Simulation summary

crystal & system & method & remark & result \\
\hline
reaction Co(tmeda)Cl2* → Co(tmeda)Cl* + Cl* on Co/Si-terminated CoSi(100) precovered with 14.1 Si per nm² & 1.56 nm² cell, tmeda: tetramethylethylenediamine & harmonic transition-state theory on r2SCAN+rVV10//rev-vdW-DF2 & the same calculation in rev-vdW-DF2 missed its lab check on clean surfaces' barriers; the surface itself rearranges; an adsorbed state may be short-lived; the energy of spin polarization is rev-vdW-DF2's; the slab's lower magnetic state isn't used; may be too fast, as any rise to the separated fragments isn't counted & log10 of the forward rate constant in s⁻¹ (200 °C) 12.4; log10 of the forward rate constant in s⁻¹ (300 °C) 12.5; log10 of the forward rate constant in s⁻¹ (400 °C) 12.6 \\
O-transfer step from adsorbed COOH to the Rh(100) surface, COOH* → COH* + O* & - & harmonic transition-state theory on rev-vdW-DF2 & this method missed its lab check on barriers & log10 of the forward rate constant in s⁻¹ (200 °C) 2.7; log10 of the forward rate constant in s⁻¹ (300 °C) 4.6; log10 of the forward rate constant in s⁻¹ (400 °C) 5.9; log10 of the backward rate constant in s⁻¹ (300 °C, per site at unit coverages) 3.0 \\
Ni–ligand bond scission in Ni(CH3NC(CH3)NCH2)* forming Ni* and CH3NC(CH3)NCH2* on Ni2Al3(10-11) with Al termination & - & harmonic transition-state theory on RPBE//rev-vdW-DF2 & the saddle has no imaginary mode on a rigid slab & log10 of the forward rate constant in s⁻¹ (200 °C) 6.2; log10 of the forward rate constant in s⁻¹ (300 °C) 7.3; log10 of the forward rate constant in s⁻¹ (400 °C) 8.1 \\
reaction Mo((CH3)3CN)2Cl2* → Mo(CH3C(CH2)(CH3)N)((CH3)3CN)Cl2* + H* on Mo(110) precovered with 3.4 C2H5 per nm² & 1.75 nm² cell & harmonic transition-state theory on optB88-vdW//rev-vdW-DF2 & the same calculation in rev-vdW-DF2 missed its lab check on clean surfaces' barriers; it may split as it lands; may be too fast, as any rise to the separated fragments isn't counted & log10 of the forward rate constant in s⁻¹ (200 °C) 4.5; log10 of the forward rate constant in s⁻¹ (300 °C) 5.9; log10 of the forward rate constant in s⁻¹ (400 °C) 6.8 \\